Calculated properties

Bi2PbZn in I-42d, at the lattice parameters of ZnSnBi2; PET-OMat-S (machine-learned potential); softest optical mode frequency at q = 0 (negative if unstable): 21.14 cm-1
AgI6LaLi2 in P-3m1; vdW-DF3-opt1; volume per atom: 50.1 Å³/atom